Computed values

| Formula | Space group | Method | Result |
|---|---|---|---|
| Sc2PdZn | P4/mmm | r²SCAN | interband ε_2 at 3 eV 7.3; interband ε_2 at 5 eV 10 |
| Nb₂RuIr₅ | Pbam, orthorhombic | r²SCAN | interband ε_2 at 3 eV 40; interband ε_2 at 5 eV 13 |
| YRh₂Sn | P4/mmm, tetragonal | r²SCAN | interband ε_2 at 0.5 eV 34; interband ε_2 at 0.75 eV 31; interband ε_2 at 1 eV 23; interband ε_2 at 1.25 eV 21; interband ε_2 at 1.5 eV 22; interband ε_2 at 2 eV 27 |
| ScZrGe | I4/mmm | r²SCAN | interband ε_2 at 3 eV 14; interband ε_2 at 5 eV 8.6 |
| Rh₂Be₇ | Cmcm, orthorhombic | r²SCAN | interband ε_2 at 0.5 eV 53; interband ε_2 at 0.75 eV 36; interband ε_2 at 1 eV 38; interband ε_2 at 1.25 eV 34; interband ε_2 at 1.5 eV 24; interband ε_2 at 2 eV 21 |
| La₂Ni | P-62m, hexagonal | r²SCAN | interband ε_2 at 3 eV 15; interband ε_2 at 5 eV 5.7 |
| MgTaPd2 | P4/mmm | r²SCAN | interband ε_2 at 0.5 eV 36; interband ε_2 at 0.75 eV 39; interband ε_2 at 1 eV 40; interband ε_2 at 1.25 eV 35; interband ε_2 at 1.5 eV 25; interband ε_2 at 2 eV 16 |
| Hf₃Zr₄ | P6₃/m, hexagonal | r²SCAN | interband ε_2 at 0.5 eV 25; interband ε_2 at 0.75 eV 51; interband ε_2 at 1 eV 43; interband ε_2 at 1.25 eV 33; interband ε_2 at 1.5 eV 35; interband ε_2 at 2 eV 28 |
| Zr₂Zn₂In | Cmmm, orthorhombic | r²SCAN | interband ε_2 at 0.5 eV 31; interband ε_2 at 0.75 eV 28; interband ε_2 at 1 eV 29; interband ε_2 at 1.25 eV 28; interband ε_2 at 1.5 eV 25; interband ε_2 at 2 eV 20 |
| rock-salt ytterbium(III) phosphide | - | r²SCAN | interband ε_2 at 0.5 eV 26; interband ε_2 at 0.75 eV 19; interband ε_2 at 1 eV 21; interband ε_2 at 1.25 eV 9.6; interband ε_2 at 1.5 eV 6.9; interband ε_2 at 2 eV 5.7 |
| Sc6MoBi2 | P-62m | r²SCAN | interband ε_2 at 3 eV 16; interband ε_2 at 5 eV 9.1 |
| La₂TiIr₃Ge₄ | P-4m2, tetragonal | r²SCAN | interband ε_2 at 3 eV 10; interband ε_2 at 5 eV 9.1 |
| SrZn₂Sb₂ | Amm2, orthorhombic | r2SCAN+rVV10 | interband ε_2 at 0.5 eV 2.9; interband ε_2 at 0.75 eV 1.9; interband ε_2 at 1 eV 1.1; interband ε_2 at 1.25 eV 0.89; interband ε_2 at 1.5 eV 2.1; interband ε_2 at 2 eV 4.0 |
| Sr₂Au₃Ga₄Al | P-4m2, tetragonal | r²SCAN | interband ε_2 at 3 eV 8.7; interband ε_2 at 5 eV 5.6 |
| La₂AuGe₃ | Fmmm, orthorhombic | r²SCAN | interband ε_2 at 0.5 eV 53; interband ε_2 at 0.75 eV 25; interband ε_2 at 1 eV 27; interband ε_2 at 1.25 eV 25; interband ε_2 at 1.5 eV 25; interband ε_2 at 2 eV 18 |
| Ru₂Rh₄Pd | R-3m, rhombohedral | r²SCAN | interband ε_2 at 3 eV 17; interband ε_2 at 5 eV 4.0 |
| Rh3InAl2 | P4/mmm | r²SCAN | interband ε_2 at 3 eV 11; interband ε_2 at 5 eV 5.7 |
| In₂HfS₃ | P2₁/m, monoclinic | r2SCAN+rVV10 | interband ε_2 at 3 eV 11; interband ε_2 at 5 eV 8.1 |
| SrPd₉Ga₂ | I4₁/amd, tetragonal | r²SCAN | interband ε_2 at 0.5 eV 68; interband ε_2 at 0.75 eV 35; interband ε_2 at 1 eV 24; interband ε_2 at 1.25 eV 22; interband ε_2 at 1.5 eV 20; interband ε_2 at 2 eV 20 |
| Cd3In | Pm-3m | r²SCAN | interband ε_2 at 3 eV 3.5; interband ε_2 at 5 eV 0.70 |
| Zr₂CuB₂ | Cmmm, orthorhombic | r²SCAN | interband ε_2 at 3 eV 15; interband ε_2 at 5 eV 10 |
| SrNiCu | P-6m2 | r²SCAN | interband ε_2 at 3 eV 11; interband ε_2 at 5 eV 3.3 |
| Zr₂Ag | I4/mmm, tetragonal | r²SCAN | interband ε_2 at 0.5 eV 38; interband ε_2 at 0.75 eV 41; interband ε_2 at 1 eV 31; interband ε_2 at 1.25 eV 28; interband ε_2 at 1.5 eV 33; interband ε_2 at 2 eV 25 |
| Ag₂GaAl₂ | P-3m1, trigonal | r²SCAN | interband ε_2 at 3 eV 6.8; interband ε_2 at 5 eV 2.1 |
| Zr₂AuP | R-3m, rhombohedral | r²SCAN | interband ε_2 at 3 eV 11; interband ε_2 at 5 eV 9.5 |
| Ag₁₄InBi | P4/mmm, tetragonal | r²SCAN | interband ε_2 at 3 eV 5.3; interband ε_2 at 5 eV 4.0 |
| ZrTa₂Mo | Immm, orthorhombic | r²SCAN | interband ε_2 at 3 eV 19; interband ε_2 at 5 eV 15 |
| Zr₃CNS | P-3m1, trigonal | r²SCAN | interband ε_2 at 0.5 eV 69; interband ε_2 at 0.75 eV 47; interband ε_2 at 1 eV 41; interband ε_2 at 1.25 eV 39; interband ε_2 at 1.5 eV 31; interband ε_2 at 2 eV 15 |
| SrMgAgIn2 | Imm2 | r²SCAN | interband ε_2 at 3 eV 12; interband ε_2 at 5 eV 3.2 |
| Pd₂RhTe₆ | C2/m, monoclinic | r2SCAN+rVV10 | interband ε_2 at 3 eV 13; interband ε_2 at 5 eV 4.7 |
| neodymium disulfide | P4/nmm, tetragonal | r²SCAN | interband ε_2 at 0.5 eV 2.2; interband ε_2 at 0.75 eV 0.77; interband ε_2 at 1 eV 0.72; interband ε_2 at 1.25 eV 0.85; interband ε_2 at 1.5 eV 0.98; interband ε_2 at 2 eV 1.2 |
| Ba₂Zn₃InGa₄ | P-4m2, tetragonal | r²SCAN | interband ε_2 at 0.5 eV 49; interband ε_2 at 0.75 eV 26; interband ε_2 at 1 eV 18; interband ε_2 at 1.25 eV 17; interband ε_2 at 1.5 eV 18; interband ε_2 at 2 eV 20 |